Relaxed structures from a DFT study of interstitial F at the 1/2⟨111⟩ 71° mixed dislocation in Nb (Im-3m)

They can include metastable forms and reference structures, such as a clean host or a free molecule. Learned potentials proposed many of the starting structures, and made any amorphous part.

The defect in the dipole's cell (FNb414), relaxed in PBEsol with the first 213 atoms held:
415
Lattice="30.7444 0 -0.4724 1.2565 27.8429 0.4441 0 0 8.5031" pbc="T T T"
Nb 22.319 5.407 -0.131
Nb 30.457 5.461 -0.126
Nb 26.357 7.661 -0.135
Nb 18.396 7.866 -0.108
Nb 22.403 10.064 -0.128
Nb 30.254 10.107 -0.138
Nb 18.601 12.674 -0.056
Nb 14.752 10.514 -0.018
Nb 10.872 8.431 0.123
Nb 10.966 13.136 0.099
Nb 14.827 15.341 0.065
Nb 7.105 10.689 0.186
Nb 3.264 12.769 0.234
Nb 3.557 7.941 0.307
Nb 3.998 3.44 0.402
Nb 8.165 5.905 0.442
Nb 8.289 1.437 0.559
Nb 12.51 3.631 0.707
Nb 16.885 5.607 0.83
Nb 29.027 7.71 0.813
Nb 21.031 7.76 0.818
Nb 25.02 9.994 0.808
Nb 17.26 10.335 0.872
Nb 13.279 8.176 0.956
Nb 13.538 13.018 1
Nb 9.66 15.501 1.049
Nb 13.57 17.788 1.04
Nb 9.613 20.188 1.047
Nb 13.65 22.444 1.043
Nb 9.574 24.763 1.041
Nb 9.675 10.825 1.059
Nb 5.803 12.966 1.114
Nb 13.706 26.983 1.07
Nb 6.088 8.137 1.176
Nb 2.453 5.571 1.292
Nb 2.082 10.26 1.252
Nb 6.842 3.615 1.421
Nb 11.069 1.441 1.576
Nb 15.344 3.463 1.724
Nb 11.181 5.919 1.677
Nb 27.733 5.382 1.756
Nb 19.61 5.498 1.765
Nb 23.688 7.681 1.753
Nb 15.797 7.991 1.822
Nb 27.645 10.01 1.756
Nb 19.812 10.186 1.781
Nb 12.248 10.722 1.935
Nb 16.075 12.85 1.887
Nb 8.502 8.416 1.996
Nb 8.373 13.119 2.012
Nb 4.503 15.269 2.04
Nb 12.254 15.465 1.982
Nb 8.328 17.838 1.99
Nb 12.283 20.17 1.993
Nb 8.236 22.465 1.99
Nb 12.312 24.758 1.993
Nb 8.168 26.983 1.956
Nb 4.601 10.456 2.142
Nb 0.938 7.81 2.226
Nb 1.182 3.284 2.259
Nb 5.244 5.707 2.257
Nb 5.489 1.309 2.388
Nb 9.678 3.696 2.482
Nb 13.861 1.32 2.578
Nb 22.319 5.407 2.704
Nb 30.457 5.461 2.708
Nb 14.103 5.736 2.703
Nb 26.357 7.661 2.7
Nb 18.396 7.866 2.727
Nb 22.403 10.064 2.706
Nb 30.254 10.107 2.697
Nb 14.752 10.515 2.816
Nb 18.601 12.674 2.778
Nb 10.966 13.136 2.933
Nb 14.827 15.341 2.9
Nb 10.952 17.855 2.938
Nb 6.943 20.136 2.934
Nb 10.946 22.489 2.937
Nb 6.821 24.687 2.921
Nb 10.939 27.037 2.932
Nb 10.872 8.432 2.958
Nb 7.105 10.689 3.02
Nb 7.068 15.429 2.952
Nb 3.557 7.941 3.141
Nb 3.264 12.769 3.068
Nb 3.998 3.44 3.236
Nb 8.165 5.905 3.276
Nb 8.289 1.437 3.393
Nb 12.509 3.631 3.541
Nb 29.027 7.71 3.647
Nb 25.02 9.994 3.643
Nb 16.885 5.607 3.665
Nb 21.031 7.76 3.652
Nb 17.26 10.335 3.706
Nb 13.28 8.177 3.79
Nb 13.538 13.018 3.834
Nb 9.676 10.825 3.894
Nb 5.803 12.967 3.948
Nb 9.66 15.501 3.884
Nb 13.57 17.788 3.875
Nb 9.613 20.188 3.881
Nb 13.65 22.444 3.878
Nb 9.574 24.763 3.875
Nb 13.706 26.983 3.904
Nb 6.088 8.137 4.011
Nb 2.453 5.571 4.126
Nb 2.081 10.26 4.086
Nb 6.842 3.615 4.256
Nb 11.069 1.441 4.411
Nb 11.181 5.919 4.512
Nb 15.344 3.463 4.558
Nb 27.733 5.382 4.591
Nb 19.61 5.498 4.599
Nb 23.688 7.681 4.587
Nb 27.644 10.01 4.591
Nb 19.812 10.186 4.616
Nb 15.797 7.991 4.657
Nb 16.075 12.85 4.722
Nb 8.502 8.416 4.83
Nb 12.248 10.722 4.769
Nb 8.373 13.119 4.846
Nb 12.254 15.465 4.816
Nb 8.328 17.838 4.824
Nb 12.283 20.17 4.828
Nb 8.236 22.465 4.825
Nb 12.312 24.758 4.828
Nb 8.168 26.983 4.79
Nb 4.503 15.27 4.874
Nb 4.601 10.456 4.977
Nb 1.182 3.284 5.094
Nb 5.244 5.707 5.091
Nb 0.938 7.81 5.06
Nb 5.489 1.309 5.222
Nb 9.678 3.696 5.316
Nb 13.861 1.319 5.412
Nb 22.319 5.407 5.538
Nb 30.457 5.461 5.543
Nb 14.103 5.736 5.537
Nb 26.357 7.661 5.534
Nb 22.403 10.064 5.54
Nb 30.254 10.107 5.531
Nb 18.396 7.866 5.561
Nb 18.601 12.674 5.613
Nb 14.752 10.514 5.65
Nb 14.827 15.341 5.734
Nb 10.872 8.432 5.792
Nb 10.966 13.136 5.768
Nb 7.069 15.429 5.786
Nb 10.952 17.856 5.772
Nb 6.943 20.136 5.768
Nb 10.947 22.489 5.772
Nb 6.821 24.687 5.755
Nb 10.939 27.037 5.767
Nb 7.105 10.689 5.855
Nb 3.264 12.769 5.902
Nb 3.557 7.941 5.976
Nb 3.998 3.44 6.071
Nb 8.165 5.905 6.11
Nb 8.289 1.437 6.228
Nb 12.51 3.63 6.376
Nb 16.885 5.607 6.499
Nb 29.027 7.71 6.481
Nb 21.031 7.76 6.487
Nb 25.02 9.994 6.477
Nb 17.26 10.335 6.54
Nb 13.28 8.177 6.625
Nb 9.676 10.825 6.728
Nb 13.538 13.018 6.668
Nb 9.66 15.502 6.718
Nb 13.57 17.788 6.709
Nb 9.613 20.188 6.715
Nb 13.65 22.444 6.712
Nb 9.574 24.763 6.71
Nb 13.706 26.983 6.739
Nb 6.088 8.137 6.845
Nb 5.803 12.967 6.783
Nb 2.082 10.26 6.921
Nb 2.453 5.571 6.96
Nb 6.842 3.615 7.09
Nb 11.069 1.441 7.245
Nb 11.181 5.919 7.346
Nb 15.344 3.463 7.393
Nb 27.733 5.382 7.425
Nb 19.61 5.498 7.433
Nb 23.687 7.681 7.422
Nb 27.644 10.01 7.425
Nb 19.812 10.186 7.45
Nb 15.797 7.991 7.491
Nb 12.248 10.722 7.603
Nb 16.075 12.85 7.556
Nb 8.168 26.983 7.624
Nb 8.502 8.416 7.665
Nb 8.373 13.119 7.68
Nb 4.503 15.27 7.708
Nb 12.254 15.465 7.651
Nb 8.328 17.838 7.658
Nb 12.283 20.17 7.662
Nb 8.236 22.465 7.659
Nb 12.312 24.758 7.662
Nb 4.601 10.456 7.811
Nb 1.182 3.284 7.928
Nb 5.244 5.707 7.926
Nb 0.938 7.81 7.894
Nb 5.489 1.31 8.056
Nb 13.861 1.32 8.246
Nb 9.678 3.696 8.15
Nb 14.103 5.736 8.371
Nb 7.068 15.429 8.62
Nb 10.952 17.855 8.606
Nb 6.943 20.136 8.602
Nb 10.947 22.489 8.606
Nb 6.821 24.687 8.589
Nb 10.939 27.037 8.601
Nb 22.266 0.87 -0.168
Nb 30.171 14.866 -0.2
Nb 30.585 0.988 -0.062
Nb 26.396 3.085 -0.13
Nb 18.15 3.311 -0.145
Nb 26.313 12.342 -0.138
Nb 22.441 14.837 -0.078
Nb 22.66 19.675 0.013
Nb 18.713 17.514 0.053
Nb 19.023 22.249 0.103
Nb 23.377 24.259 0.212
Nb 19.272 26.711 0.177
Nb 27.658 26.396 0.329
Nb 27.958 21.914 0.54
Nb 16.671 1.165 0.725
Nb 28.875 17.136 0.725
Nb 25.029 0.81 0.808
Nb 20.916 3.181 0.805
Nb 29.145 3.157 0.824
Nb 25.024 5.362 0.809
Nb 28.905 12.411 0.795
Nb 25.01 14.711 0.819
Nb 25.112 19.433 0.792
Nb 21.147 12.513 0.851
Nb 17.375 15.178 0.973
Nb 21.233 17.349 0.954
Nb 5.723 17.733 1.048
Nb 17.552 19.976 1.038
Nb 5.52 22.386 1.032
Nb 1.244 24.426 0.977
Nb 5.381 26.863 0.973
Nb 1.966 15.069 1.149
Nb 1.695 19.89 1.062
Nb 21.755 22.127 1.074
Nb 17.784 24.558 1.064
Nb 26.271 24.137 1.233
Nb 22.082 26.544 1.164
Nb 30.474 26.531 1.346
Nb 2.665 1.15 1.395
Nb 30.781 22.139 1.482
Nb 31.376 17.376 1.596
Nb 19.479 1.01 1.696
Nb 27.597 14.718 1.735
Nb 27.482 19.41 1.728
Nb 27.796 0.857 1.786
Nb 23.658 3.095 1.751
Nb 23.72 12.386 1.767
Nb 23.738 17.141 1.83
Nb 19.906 15.006 1.868
Nb 16.157 17.661 1.971
Nb 20.151 19.854 1.961
Nb 4.304 20.032 1.984
Nb 16.338 22.352 1.996
Nb 20.565 24.416 2.035
Nb 4.055 24.569 1.952
Nb 16.474 26.865 2.045
Nb 24.686 21.956 2.071
Nb 0.728 12.57 2.179
Nb 24.893 26.417 2.157
Nb 29.143 24.231 2.319
Nb 29.902 19.708 2.536
Nb 30.168 14.869 2.632
Nb 22.264 0.874 2.666
Nb 26.396 3.084 2.703
Nb 18.151 3.311 2.69
Nb 26.311 12.344 2.697
Nb 26.295 17.035 2.693
Nb 30.587 0.993 2.771
Nb 22.441 14.84 2.755
Nb 22.703 19.704 2.84
Nb 2.56 26.704 2.822
Nb 18.717 17.515 2.889
Nb 14.931 20.087 2.937
Nb 19.047 22.247 2.939
Nb 2.798 22.278 2.912
Nb 15.043 24.677 2.945
Nb 3.152 17.578 2.959
Nb 23.419 24.245 3.025
Nb 19.276 26.711 3.012
Nb 27.674 26.408 3.173
Nb 27.87 21.943 3.279
Nb 25.027 0.81 3.642
Nb 16.671 1.166 3.559
Nb 20.918 3.18 3.639
Nb 25.024 5.361 3.643
Nb 28.903 12.411 3.628
Nb 28.866 17.139 3.553
Nb 29.146 3.158 3.658
Nb 21.147 12.513 3.684
Nb 25.004 14.714 3.651
Nb 25.131 19.451 3.666
Nb 17.376 15.177 3.806
Nb 21.233 17.343 3.784
Nb 1.26 24.417 3.806
Nb 5.383 26.864 3.806
Nb 5.725 17.734 3.881
Nb 1.703 19.893 3.887
Nb 17.559 19.976 3.87
Nb 21.781 22.126 3.883
Nb 5.524 22.386 3.866
Nb 17.792 24.557 3.899
Nb 1.965 15.07 3.984
Nb 26.296 24.173 4.045
Nb 22.097 26.549 3.997
Nb 2.664 1.15 4.229
Nb 30.485 26.533 4.184
Nb 30.805 22.136 4.296
Nb 31.378 17.383 4.427
Nb 19.48 1.006 4.531
Nb 27.793 0.853 4.625
Nb 23.659 3.096 4.584
Nb 23.718 12.384 4.602
Nb 27.592 14.717 4.568
Nb 27.515 19.396 4.569
Nb 19.904 15.002 4.703
Nb 23.729 17.139 4.659
Nb 16.16 17.66 4.805
Nb 20.158 19.851 4.789
Nb 4.31 20.03 4.816
Nb 24.544 21.962 4.824
Nb 16.343 22.352 4.828
Nb 4.063 24.573 4.786
Nb 20.58 24.421 4.86
Nb 16.476 26.865 4.879
Nb 0.726 12.571 5.012
Nb 24.906 26.409 5.003
Nb 29.166 24.233 5.142
Nb 29.943 19.685 5.368
Nb 22.266 0.875 5.498
Nb 26.396 3.085 5.536
Nb 18.15 3.312 5.524
Nb 26.309 12.344 5.532
Nb 30.17 14.868 5.466
Nb 26.292 17.015 5.529
Nb 30.584 0.989 5.606
Nb 22.436 14.834 5.588
Nb 18.714 17.51 5.723
Nb 22.687 19.691 5.671
Nb 2.816 22.28 5.742
Nb 2.564 26.708 5.659
Nb 3.157 17.576 5.794
Nb 14.932 20.087 5.769
Nb 19.043 22.248 5.777
Nb 15.044 24.678 5.778
Nb 19.274 26.714 5.847
Nb 23.394 24.248 5.86
Nb 27.671 26.413 6.018
Nb 28.191 21.924 6.102
Nb 16.672 1.167 6.393
Nb 28.878 17.134 6.388
Nb 25.027 0.818 6.475
Nb 20.917 3.183 6.474
Nb 29.146 3.159 6.492
Nb 25.024 5.361 6.478
Nb 28.904 12.41 6.463
Nb 21.147 12.512 6.52
Nb 25.003 14.708 6.489
Nb 25.102 19.377 6.493
F 26.033 21.938 6.49
Nb 17.375 15.177 6.642
Nb 21.224 17.337 6.615
Nb 1.257 24.421 6.639
Nb 5.381 26.864 6.641
Nb 5.724 17.733 6.716
Nb 1.713 19.892 6.727
Nb 17.555 19.972 6.703
Nb 21.746 22.119 6.724
Nb 5.523 22.386 6.703
Nb 17.791 24.561 6.732
Nb 1.968 15.067 6.817
Nb 22.089 26.552 6.827
Nb 26.263 24.154 6.923
Nb 30.476 26.534 7.025
Nb 2.663 1.151 7.064
Nb 30.838 22.129 7.153
Nb 31.387 17.374 7.27
Nb 19.481 1.008 7.365
Nb 23.658 3.095 7.42
Nb 23.718 12.383 7.437
Nb 27.601 14.714 7.401
Nb 27.524 19.368 7.395
Nb 27.793 0.858 7.456
Nb 19.904 15.003 7.539
Nb 23.731 17.13 7.495
Nb 16.158 17.66 7.64
Nb 20.142 19.854 7.623
Nb 4.053 24.574 7.621
Nb 4.306 20.029 7.654
Nb 16.339 22.352 7.662
Nb 20.565 24.414 7.7
Nb 16.475 26.866 7.713
Nb 0.728 12.57 7.847
Nb 24.89 26.432 7.827
Nb 24.389 21.949 7.866
Nb 29.125 24.212 7.991
Nb 29.917 19.701 8.211
Nb 26.304 17.016 8.356
Nb 2.564 26.709 8.491
Nb 3.156 17.574 8.629
Nb 14.931 20.087 8.605
Nb 2.795 22.279 8.578
Nb 15.042 24.678 8.613

The defect in the dipole's cell (FNb414), relaxed in PBEsol with the first 219 atoms held:
415
Lattice="30.7444 0 -0.4724 1.2565 27.8429 0.4441 0 0 8.5031" pbc="T T T"
Nb 18.149 3.307 -0.14
Nb 22.319 5.407 -0.131
Nb 30.457 5.461 -0.126
Nb 26.357 7.661 -0.135
Nb 18.396 7.866 -0.108
Nb 22.403 10.064 -0.128
Nb 30.254 10.107 -0.138
Nb 18.601 12.674 -0.056
Nb 14.752 10.514 -0.018
Nb 10.872 8.431 0.123
Nb 10.966 13.136 0.099
Nb 14.827 15.341 0.065
Nb 7.105 10.689 0.186
Nb 3.264 12.769 0.234
Nb 3.557 7.941 0.307
Nb 3.998 3.44 0.402
Nb 8.165 5.905 0.442
Nb 8.289 1.437 0.559
Nb 12.51 3.631 0.707
Nb 25.023 5.361 0.81
Nb 16.885 5.607 0.83
Nb 29.027 7.71 0.813
Nb 21.031 7.76 0.818
Nb 25.02 9.994 0.808
Nb 17.26 10.335 0.872
Nb 13.279 8.176 0.956
Nb 13.538 13.018 1
Nb 17.373 15.18 0.97
Nb 9.66 15.501 1.049
Nb 13.57 17.788 1.04
Nb 9.613 20.188 1.047
Nb 13.65 22.444 1.043
Nb 9.574 24.763 1.041
Nb 9.675 10.825 1.059
Nb 5.803 12.966 1.114
Nb 13.706 26.983 1.07
Nb 6.088 8.137 1.176
Nb 2.453 5.571 1.292
Nb 2.082 10.26 1.252
Nb 6.842 3.615 1.421
Nb 11.069 1.441 1.576
Nb 15.344 3.463 1.724
Nb 11.181 5.919 1.677
Nb 27.733 5.382 1.756
Nb 19.61 5.498 1.765
Nb 23.688 7.681 1.753
Nb 15.797 7.991 1.822
Nb 27.645 10.01 1.756
Nb 19.812 10.186 1.781
Nb 12.248 10.722 1.935
Nb 16.075 12.85 1.887
Nb 8.502 8.416 1.996
Nb 8.373 13.119 2.012
Nb 12.254 15.465 1.982
Nb 8.328 17.838 1.99
Nb 12.283 20.17 1.993
Nb 8.236 22.465 1.99
Nb 12.312 24.758 1.993
Nb 8.168 26.983 1.956
Nb 4.601 10.456 2.142
Nb 0.938 7.81 2.226
Nb 1.182 3.284 2.259
Nb 5.244 5.707 2.257
Nb 5.489 1.309 2.388
Nb 9.678 3.696 2.482
Nb 13.861 1.32 2.578
Nb 18.149 3.307 2.694
Nb 22.319 5.407 2.704
Nb 30.457 5.461 2.708
Nb 14.103 5.736 2.703
Nb 26.357 7.661 2.7
Nb 18.396 7.866 2.727
Nb 22.403 10.064 2.706
Nb 30.254 10.107 2.697
Nb 14.752 10.515 2.816
Nb 18.601 12.674 2.778
Nb 10.966 13.136 2.933
Nb 14.827 15.341 2.9
Nb 10.952 17.855 2.938
Nb 14.94 20.092 2.929
Nb 10.946 22.489 2.937
Nb 15.053 24.675 2.938
Nb 10.939 27.037 2.932
Nb 10.872 8.432 2.958
Nb 7.105 10.689 3.02
Nb 7.068 15.429 2.952
Nb 3.557 7.941 3.141
Nb 3.264 12.769 3.068
Nb 3.998 3.44 3.236
Nb 8.165 5.905 3.276
Nb 8.289 1.437 3.393
Nb 12.509 3.631 3.541
Nb 25.023 5.361 3.644
Nb 29.027 7.71 3.647
Nb 25.02 9.994 3.643
Nb 16.885 5.607 3.665
Nb 21.031 7.76 3.652
Nb 17.26 10.335 3.706
Nb 13.28 8.177 3.79
Nb 13.538 13.018 3.834
Nb 17.373 15.18 3.804
Nb 9.676 10.825 3.894
Nb 5.803 12.967 3.948
Nb 9.66 15.501 3.884
Nb 13.57 17.788 3.875
Nb 9.613 20.188 3.881
Nb 13.65 22.444 3.878
Nb 9.574 24.763 3.875
Nb 13.706 26.983 3.904
Nb 6.088 8.137 4.011
Nb 2.453 5.571 4.126
Nb 2.081 10.26 4.086
Nb 6.842 3.615 4.256
Nb 11.069 1.441 4.411
Nb 11.181 5.919 4.512
Nb 15.344 3.463 4.558
Nb 27.733 5.382 4.591
Nb 19.61 5.498 4.599
Nb 23.688 7.681 4.587
Nb 27.644 10.01 4.591
Nb 19.812 10.186 4.616
Nb 15.797 7.991 4.657
Nb 16.075 12.85 4.722
Nb 8.502 8.416 4.83
Nb 12.248 10.722 4.769
Nb 8.373 13.119 4.846
Nb 12.254 15.465 4.816
Nb 8.328 17.838 4.824
Nb 12.283 20.17 4.828
Nb 8.236 22.465 4.825
Nb 12.312 24.758 4.828
Nb 8.168 26.983 4.79
Nb 4.601 10.456 4.977
Nb 1.182 3.284 5.094
Nb 5.244 5.707 5.091
Nb 0.938 7.81 5.06
Nb 5.489 1.309 5.222
Nb 9.678 3.696 5.316
Nb 13.861 1.319 5.412
Nb 18.149 3.307 5.528
Nb 22.319 5.407 5.538
Nb 30.457 5.461 5.543
Nb 14.103 5.736 5.537
Nb 26.357 7.661 5.534
Nb 22.403 10.064 5.54
Nb 30.254 10.107 5.531
Nb 18.396 7.866 5.561
Nb 18.601 12.674 5.613
Nb 14.752 10.514 5.65
Nb 14.827 15.341 5.734
Nb 10.872 8.432 5.792
Nb 10.966 13.136 5.768
Nb 7.069 15.429 5.786
Nb 10.952 17.856 5.772
Nb 14.94 20.092 5.763
Nb 10.947 22.489 5.772
Nb 15.053 24.675 5.772
Nb 10.939 27.037 5.767
Nb 7.105 10.689 5.855
Nb 3.264 12.769 5.902
Nb 3.557 7.941 5.976
Nb 3.998 3.44 6.071
Nb 8.165 5.905 6.11
Nb 8.289 1.437 6.228
Nb 12.51 3.63 6.376
Nb 25.023 5.361 6.478
Nb 16.885 5.607 6.499
Nb 29.027 7.71 6.481
Nb 21.031 7.76 6.487
Nb 25.02 9.994 6.477
Nb 17.26 10.335 6.54
Nb 13.28 8.177 6.625
Nb 17.373 15.18 6.638
Nb 9.676 10.825 6.728
Nb 13.538 13.018 6.668
Nb 9.66 15.502 6.718
Nb 13.57 17.788 6.709
Nb 9.613 20.188 6.715
Nb 13.65 22.444 6.712
Nb 9.574 24.763 6.71
Nb 13.706 26.983 6.739
Nb 6.088 8.137 6.845
Nb 5.803 12.967 6.783
Nb 2.082 10.26 6.921
Nb 2.453 5.571 6.96
Nb 6.842 3.615 7.09
Nb 11.069 1.441 7.245
Nb 11.181 5.919 7.346
Nb 15.344 3.463 7.393
Nb 27.733 5.382 7.425
Nb 19.61 5.498 7.433
Nb 23.687 7.681 7.422
Nb 27.644 10.01 7.425
Nb 19.812 10.186 7.45
Nb 15.797 7.991 7.491
Nb 12.248 10.722 7.603
Nb 16.075 12.85 7.556
Nb 8.168 26.983 7.624
Nb 8.502 8.416 7.665
Nb 8.373 13.119 7.68
Nb 12.254 15.465 7.651
Nb 8.328 17.838 7.658
Nb 12.283 20.17 7.662
Nb 8.236 22.465 7.659
Nb 12.312 24.758 7.662
Nb 4.601 10.456 7.811
Nb 1.182 3.284 7.928
Nb 5.244 5.707 7.926
Nb 0.938 7.81 7.894
Nb 5.489 1.31 8.056
Nb 13.861 1.32 8.246
Nb 9.678 3.696 8.15
Nb 14.103 5.736 8.371
Nb 7.068 15.429 8.62
Nb 10.952 17.855 8.606
Nb 14.94 20.092 8.598
Nb 10.947 22.489 8.606
Nb 15.053 24.675 8.607
Nb 10.939 27.037 8.601
Nb 22.268 0.857 -0.158
Nb 30.17 14.877 -0.209
Nb 30.59 0.995 -0.056
Nb 26.392 3.088 -0.126
Nb 26.319 12.344 -0.139
Nb 22.438 14.825 -0.086
Nb 18.705 17.511 0.049
Nb 22.638 19.656 -0.003
Nb 19.037 22.252 0.102
Nb 23.415 24.221 0.219
Nb 19.286 26.706 0.182
Nb 27.669 26.409 0.352
Nb 28.042 21.973 0.539
Nb 16.676 1.161 0.729
Nb 28.862 17.167 0.712
Nb 25.029 0.809 0.821
Nb 20.916 3.175 0.811
Nb 29.144 3.161 0.828
Nb 28.908 12.416 0.79
Nb 21.148 12.509 0.848
Nb 25.016 14.702 0.813
Nb 25.059 19.382 0.804
Nb 21.218 17.334 0.944
Nb 5.72 17.73 1.045
Nb 1.689 19.89 1.049
Nb 17.553 19.981 1.032
Nb 5.527 22.381 1.027
Nb 1.267 24.434 0.976
Nb 5.387 26.865 0.971
Nb 1.96 15.073 1.141
Nb 21.782 22.115 1.07
Nb 17.796 24.558 1.061
Nb 22.099 26.529 1.176
Nb 26.282 24.172 1.313
Nb 2.668 1.153 1.398
Nb 30.485 26.55 1.363
Nb 30.807 22.147 1.48
Nb 31.361 17.39 1.585
Nb 19.485 1.001 1.705
Nb 27.603 14.729 1.731
Nb 27.442 19.467 1.706
Nb 27.797 0.869 1.799
Nb 23.656 3.091 1.756
Nb 23.723 12.38 1.764
Nb 23.727 17.111 1.82
Nb 19.901 14.999 1.861
Nb 4.068 24.57 1.946
Nb 4.498 15.266 2.037
Nb 16.155 17.663 1.969
Nb 20.143 19.852 1.952
Nb 4.305 20.024 1.978
Nb 16.345 22.356 1.99
Nb 20.586 24.404 2.032
Nb 16.48 26.864 2.044
Nb 24.716 21.932 2.087
Nb 0.727 12.575 2.176
Nb 24.903 26.406 2.183
Nb 29.164 24.254 2.334
Nb 29.879 19.731 2.523
Nb 30.165 14.882 2.623
Nb 22.266 0.861 2.68
Nb 26.394 3.088 2.707
Nb 26.316 12.344 2.695
Nb 22.439 14.826 2.748
Nb 26.298 17.035 2.682
Nb 30.593 1 2.777
Nb 22.678 19.68 2.83
Nb 2.574 26.71 2.827
Nb 18.71 17.513 2.884
Nb 6.951 20.131 2.926
Nb 2.809 22.274 2.904
Nb 19.057 22.25 2.932
Nb 6.831 24.689 2.913
Nb 3.145 17.579 2.954
Nb 23.439 24.221 3.042
Nb 19.29 26.703 3.018
Nb 27.683 26.418 3.198
Nb 27.903 21.968 3.292
Nb 28.853 17.169 3.541
Nb 16.675 1.161 3.562
Nb 20.917 3.174 3.645
Nb 28.906 12.417 3.625
Nb 25.011 14.703 3.646
Nb 25.091 19.395 3.645
Nb 25.029 0.81 3.655
Nb 29.146 3.162 3.663
Nb 21.147 12.507 3.681
Nb 21.219 17.327 3.775
Nb 1.283 24.428 3.801
Nb 5.389 26.865 3.805
Nb 5.722 17.731 3.879
Nb 1.697 19.892 3.877
Nb 17.559 19.984 3.864
Nb 21.807 22.118 3.884
Nb 5.532 22.382 3.859
Nb 17.804 24.554 3.895
Nb 1.958 15.076 3.976
Nb 22.11 26.528 4.016
Nb 26.308 24.137 4.125
Nb 2.669 1.153 4.231
Nb 30.501 26.546 4.194
Nb 30.834 22.147 4.29
Nb 31.361 17.397 4.415
Nb 19.486 0.996 4.539
Nb 27.795 0.866 4.633
Nb 23.656 3.091 4.589
Nb 23.722 12.38 4.598
Nb 27.597 14.726 4.562
Nb 23.718 17.108 4.648
Nb 27.461 19.446 4.578
Nb 19.899 14.998 4.696
Nb 16.157 17.663 4.802
Nb 20.152 19.849 4.777
Nb 4.312 20.025 4.81
Nb 24.626 21.903 4.825
Nb 16.349 22.356 4.824
Nb 4.076 24.572 4.782
Nb 4.499 15.267 4.871
Nb 20.603 24.412 4.861
Nb 16.482 26.863 4.877
Nb 0.727 12.575 5.009
Nb 24.919 26.393 5.027
Nb 29.207 24.271 5.146
Nb 29.922 19.702 5.35
Nb 22.268 0.862 5.514
Nb 26.394 3.088 5.542
Nb 26.315 12.343 5.53
Nb 30.165 14.88 5.456
Nb 26.291 17.018 5.522
Nb 30.59 0.997 5.613
Nb 22.436 14.823 5.58
Nb 18.706 17.508 5.717
Nb 22.663 19.673 5.658
Nb 2.832 22.275 5.739
Nb 6.832 24.69 5.748
Nb 2.578 26.712 5.662
Nb 3.149 17.578 5.789
Nb 6.952 20.131 5.761
Nb 19.058 22.252 5.769
Nb 23.457 24.201 5.874
Nb 19.287 26.708 5.852
Nb 28.197 21.966 5.992
Nb 27.684 26.431 6.033
Nb 16.676 1.162 6.397
Nb 28.862 17.158 6.381
Nb 25.03 0.816 6.49
Nb 20.916 3.177 6.479
Nb 29.146 3.163 6.496
Nb 28.907 12.414 6.458
Nb 21.147 12.508 6.516
Nb 25.008 14.699 6.484
Nb 25.051 19.353 6.48
Nb 21.209 17.325 6.604
Nb 1.282 24.427 6.64
Nb 5.388 26.866 6.64
Nb 5.722 17.73 6.713
Nb 1.705 19.895 6.717
Nb 17.558 19.98 6.697
Nb 21.75 22.107 6.717
Nb 5.531 22.381 6.697
Nb 17.806 24.56 6.729
Nb 1.961 15.072 6.809
Nb 22.108 26.531 6.839
Nb 26.316 24.147 6.939
Nb 30.493 26.552 7.036
Nb 2.668 1.155 7.066
Nb 30.842 22.14 7.143
Nb 31.37 17.385 7.257
Nb 19.487 0.997 7.374
Nb 23.655 3.091 7.426
Nb 23.722 12.379 7.433
Nb 27.605 14.723 7.396
Nb 27.472 19.399 7.378
F 26.555 21.919 7.374
Nb 27.794 0.87 7.47
Nb 19.897 14.997 7.531
Nb 23.716 17.106 7.489
Nb 16.156 17.663 7.637
Nb 20.133 19.85 7.615
Nb 4.308 20.021 7.648
Nb 4.068 24.575 7.618
Nb 4.5 15.266 7.705
Nb 16.347 22.357 7.656
Nb 20.59 24.406 7.701
Nb 16.482 26.864 7.712
Nb 0.727 12.574 7.843
Nb 24.393 21.912 7.768
Nb 24.906 26.409 7.841
Nb 29.187 24.257 8.003
Nb 29.895 19.718 8.196
Nb 26.304 17.017 8.349
Nb 2.576 26.714 8.495
Nb 3.148 17.574 8.623
Nb 6.95 20.131 8.597
Nb 2.811 22.274 8.569
Nb 6.829 24.69 8.583
